Simulation summary

Task: estimate the HSE06-D3(BJ)//r²SCAN+rVV10 result for the etch step (*O)2SiF2 + H2(g) → (*O)SiHF2 + *OH (H2 breaking the Si-O back bond) on α-quartz SiO2(0001) slab at a geminal hydroxyl coverage of 9.7 OH/nm² (simulation cell of 1.44 nm²).
Answer: calculated gap of the thin slab with its surface states (before the step) 7.41 eV, highest occupied level of the slab (before the step, relative to vacuum) -9.11 eV, lowest unoccupied level of the slab (before the step, relative to vacuum) -1.70 eV, calculated gap of the thin slab with its surface states (at the transition state) 7.51 eV and calculated gap of the thin slab with its surface states (with the products adsorbed) 7.48 eV

Task: estimate the RPBE on r²SCAN geometries result for N-site Al (Al_{N}) in HfN (space group Fm-3m) (remark: not checked against measurements).
Answer: solution energy (against bulk Al and N2) 7.45 eV

Q: What does DD-RSH-CAM give for P on Hf's site in HfO2 (space group Pca21) (remark: this method missed its lab check)?
A: The highest stable charge is 1 e and the lowest stable charge is -1 e.

Task: estimate the B3LYP-D4/C-PCM result for the third transition state in the aqueous cleavage of the Si-F bond of Si(OSiH3)3-F (a cluster model of fluorinated SiO2) by water (helped by NH3) (3 further explicit waters, etchant at 1 mol/L, associative path; at this point: Si-F breaks).
Answer: Si-F distance (bond to the leaving group) 2.221 Å and magnitude of the imaginary frequency 139 cm-1

Task: estimate the DFT-r2SCAN result for a Ga atom (bonded to 5 O; 2.79 Å from the defect) at an O vacancy holding one H (charge -1; as H on metal; the missing O was bonded to 1 Ga and 3 Zn; nearest metals Zn at 1.7 Å, Zn at 1.8 Å, Zn at 2.3 Å, Ga at 2.8 Å and In at 3.5 Å) in amorphous In-Ga-Zn-O (In:Ga:Zn = 1:2:1) (remark: such values missed their lab check; a learned potential made the glass; metals trap two of the electrons, and in HSE06 such forms are almost never as stable as charge +1).
Answer: quadrupole coupling C_Q of ⁷¹Ga -24.8 MHz and field-gradient asymmetry η 0.69

Q: What does RPBE//rev-vdW-DF2 give for the dissociation of adsorbed CH3I into adsorbed CH3 and I on the Ni/Si-terminated NiSi(111) surface?
A: The activation barrier from the adsorbed reactant is 0.76 eV and the energy of the transition state relative to the gas-phase reactant is 0.72 eV.

Q: What does DFT-PBEsol give for wurtzite-type GaN with gadolinium substituted on 33.3% of the cation sites ((0001) epitaxial film, -1% biaxial strain, alloy modeled by one Ga32Gd16N48 SQS) (remark: not checked against measurements)?
A: The electromechanical coupling kt² is 5.7 %.

Task: estimate the LAK on r²SCAN geometries result for an O atom (bonded to 3 In and 1 Zn; 2.83 Å from the defect) at interstitial H (charge +1; as a hydroxyl; nearest metals Zn at 2.3 Å, Zn at 2.6 Å, In at 2.6 Å, In at 2.6 Å and Ga at 2.8 Å) in amorphous In-Ga-Zn oxide (In:Ga:Zn = 5:1:3) (remark: such values missed their lab check; a learned potential made the glass).
Answer: quadrupole coupling C_Q of ¹⁷O -1.57 MHz

Task: estimate the r²SCAN on r²SCAN+rVV10 geometries result for a Xe atom (no bond to the surface) of reacted XeF2 (split into Xe (with no bond to the surface) and 2 × F (on Al)) on pristine NiAl (110) facet (1.08 nm⁻² coverage) (remark: other products may be lower; the hole is probably overscreened in this small cell).
Answer: Bader charge of Xe (with the core hole, counting its charge) 0.88 e and adsorbate's gain of Bader electrons with the core hole (which overstates the charge transfer) 0.20

Q: What does rev-vdW-DF2 give for cyclo[C(CH2CH3)CH2CHCHCHCH] adsorbed on Mo(110)?
A: The shortest bond from adsorbate H to surface Mo is 1.97 Å, the shortest bond from adsorbate C to surface Mo is 2.22 Å, the longest C-C bond length within the adsorbate is 1.53 Å and the longest C-H bond length within the adsorbate is 1.19 Å.

Task: estimate the ωB97M-V//ωB97X-D3(BJ) result for the Fe⁻ + CO dissociation channel of gaseous Fe(CO)⁻ (remark: not checked against measurements; unsure, as CCSD(T) disagrees; spin-contaminated).
Answer: dissociation energy at 0 K 0.76 eV

Task: estimate the LC-ωPBE-D3(BJ)/SMD//B3LYP-D4 with no outer waters result for the aqueous conversion of [Bi(C2H3N3)(H2O)7]³⁺ (square antiprismatic, singlet, ligand bound by 1 ring N, protonated at ring N) to [Bi(C2H3N3)(H2O)8]³⁺ (capped square antiprismatic, singlet, ligand bound by 1 ring N, protonated at ring N) (balanced by liquid water; ligand, in any protonation state: 1,2,4-triazole) (remark: not checked against measurements).
Answer: standard Gibbs energy change at 25 °C 20.4 kJ/mol